Computed values

compound & space group & theory & result \\
\hline
Ag3Au2In & P-3m1 & r2SCAN & majority-minus-minority spin polarisation of the current 0.00 %; lowest intraband plasma frequency over all polarization directions 7.91 eV; free-carrier plasma frequency along the direction where it is highest 8.57 eV; ρ × λ 9.6 10⁻¹⁶ Ω m²; product of bulk resistivity and mean free path along the most favourable axis 9.1 10⁻¹⁶ Ω m²; ρλ along the worst axis 10.9 10⁻¹⁶ Ω m² \\
AcTa2O6 & P4/mmm & r²SCAN+rVV10 & majority-minus-minority spin polarisation of the current 0.00 %; rms Fermi velocity 3.92 10⁵ m/s; lowest intraband plasma frequency over all polarization directions 2.75 eV; ρ × λ 21.6 10⁻¹⁶ Ω m²; product of bulk resistivity and mean free path along the most favourable axis 19.0 10⁻¹⁶ Ω m²; ρλ along the worst axis 23.1 10⁻¹⁶ Ω m² \\
Ge1 Te2 & P-3m1 & r2SCAN & majority-minus-minority spin polarisation of the current 0.00 %; lowest intraband plasma frequency over all polarization directions 7.75 eV; free-carrier plasma frequency along the direction where it is highest 8.90 eV; ρ × λ 8.8 10⁻¹⁶ Ω m²; product of bulk resistivity and mean free path along the most favourable axis 7.5 10⁻¹⁶ Ω m²; ρλ along the worst axis 9.7 10⁻¹⁶ Ω m² \\
SbS2 & Fd-3m & r²SCAN+rVV10 & majority-minus-minority spin polarisation of the current 0.00 %; rms Fermi velocity 4.48 10⁵ m/s; lowest intraband plasma frequency over all polarization directions 3.40 eV; ρ × λ 19.8 10⁻¹⁶ Ω m²; product of bulk resistivity and mean free path along the most favourable axis 19.8 10⁻¹⁶ Ω m²; ρλ along the worst axis 19.8 10⁻¹⁶ Ω m² \\